We ran PBEsol ΔSCF on r²SCAN+rVV10 geometries on a surface Ni atom (bonded to 4 Si, and to Cl of the adsorbate; 0.2 Å above the adsorbate-free surface's top heavy atom) beside intact adsorbed AlCl3 on bare NiSi(010), in the setting Pnma, whose b is the shortest axis (coverage 0.89 per nm²) (remark: its lab check passed, but had no case like this; the thin slab distorts; the surface is metastable, as it has a lower form; its calibration, in a metal, may not carry over) and found that its core-level Ni 2p3/2 binding energy (from the Fermi level, calibrated to one measured line) is 852.85 eV.

When a surface Ni atom (bonded to 6 Al and 4 Ni, and to Si and I of the adsorbate; 0.1 Å above the adsorbate-free surface's top heavy atom) beside reacted SiI4 (split into Si (on Al and Ni) and 4 × I (on Al and Ni)) on bare (110) face of NiAl (coverage 1.08 per nm²) is calculated with r²SCAN ΔSCF on r²SCAN+rVV10 geometries (remark: its lab check passed, but had no case like this; other products may be lower), the core-level Ni 2p3/2 binding energy (from the Fermi level, calibrated to one measured line) is 852.86 eV, the core-level Ni 2p3/2 binding-energy shift (relative to the substrate's own line) is -0.01 eV, the initial-state part of the Ni 2p3/2 shift (relative to the substrate's own line) is 0.04 eV and the final-state (screening) part of the Ni 2p3/2 shift (relative to the substrate's own line) is -0.05 eV.